We ran DFT-HSE06 on Zr2Ru3PdSi3 [Amm2] (remark: doubtful: it includes the strain energy of another functional's geometry) and found that its formation energy is -0.90 eV per atom.

We ran DFT-r2SCAN on monoclinic Rb₂CAs₂ [No. 12] and found that its formation energy is -0.14 eV per atom.

We ran PET-OMAD-S (machine-learned potential) on orthorhombic Al₂In₃P₄N [No. 44] and found that its formation energy is -0.29 eV per atom.

We ran TPSS on orthorhombic Pb₃Ge₅ [No. 38] (remark: doubtful: it includes the strain energy of another functional's geometry) and found that its formation energy is 0.29 eV per atom.

When rhombohedral ZnGaPdLa [No. 160] is calculated with optB88-vdW, the formation energy is -0.61 eV per atom.

We ran r2SCAN+SOC on AgZnIn2 [Amm2] and found that its formation energy is 0.02 eV per atom.

We ran mBEEF on tetragonal Na₂KCsTe₂ [No. 99] and found that its formation energy is -1.17 eV per atom.

We ran DFT-PBEsol on tetragonal GaAlCu₂Te₄ [No. 82] and found that its formation energy is -0.27 eV per atom.

We ran DFT-r2SCAN on orthorhombic AlScY₂N₄ [No. 47] and found that its formation energy is -1.64 eV per atom.

We ran r2SCAN+D3(BJ) on rhombohedral Ga₇P₂As₄Sb [No. 160] and found that its formation energy is -0.40 eV per atom.

We ran PET-OMAD-S+D3(BJ) (machine-learned potential) on AlGa3P2Sb2 [C2] and found that its formation energy is -0.21 eV per atom.

When orthorhombic LiGeNO [No. 59] is calculated with RPA@r2SCAN, the formation energy is -1.14 eV per atom.

When trigonal Pb₃GeSn₂ [No. 156] is calculated with DFT-HSE06, the formation energy is 0.20 eV per atom.

We ran SOGGA11 on HfRhPtZn [I-4m2] and found that its formation energy is -0.92 eV per atom.

We ran DFT-r2SCAN on rhombohedral Cs₂B₂ZrO₆ [No. 166] and found that its formation energy is -2.83 eV per atom.

We ran DFT-PBEsol on rhombohedral Pt₄Ru [No. 166] and found that its formation energy is 0.00 eV per atom.

We ran DFT-PBEsol on trigonal Zn₂ZrLaSb₂ [No. 164] and found that its formation energy is -0.45 eV per atom.

When tetragonal Hg₄BeTe₅ [No. 82] is calculated with DFT (LDA) (remark: doubtful: it includes the strain energy of another functional's geometry), the formation energy is -0.18 eV per atom.

When CuAl2Se4 [I-42m] is calculated with DFT-PBEsol, the formation energy is -0.59 eV per atom.

When monoclinic AlRhBr₆ [No. 5] is calculated with PET-OMat-S+D3(BJ) (machine-learned potential), the formation energy is -1.06 eV per atom.

We ran DFT-PBEsol on monoclinic Pb₂SnSiO₈ [No. 10] and found that its formation energy is -1.44 eV per atom.

We ran DFT-PBEsol on monoclinic LiNa₇S₄ [No. 6] and found that its formation energy is -1.08 eV per atom.

We ran DFT-r2SCAN on monoclinic In₂S₂Se [No. 9] and found that its formation energy is -0.72 eV per atom.

We ran PET-OMat-S (machine-learned potential) on hexagonal TlY₂RbTe₄ [No. 187] and found that its formation energy is -1.24 eV per atom.

We ran DFT-PBEsol on monoclinic InB₃As₄ [No. 8] and found that its formation energy is 0.19 eV per atom.

When In4BP3Sb2 [Cm] is calculated with r2SCAN+rVV10, the formation energy is -0.13 eV per atom.

We ran PET-OMat-S (machine-learned potential) on SrCaN2H [P-1] and found that its formation energy is -0.60 eV per atom.

We ran PET-OMAD-S (machine-learned potential) on tetragonal PbMgCs₂Se₄ [No. 121] and found that its formation energy is -0.87 eV per atom.

When cubic IrNaCs₂Cl₆ [No. 225] is calculated with DFT-PBEsol, the formation energy is -1.46 eV per atom.

We ran DFT-HSE06 on trigonal Zn₂Hg₂S₃Te [No. 156] and found that its formation energy is -0.48 eV per atom.

We ran DFT-r2SCAN on MgZr6Al [P4/mmm] and found that its formation energy is -0.15 eV per atom.

We ran DFT-r2SCAN on cubic Rb₆OTe₂ [No. 225] and found that its formation energy is -1.19 eV per atom.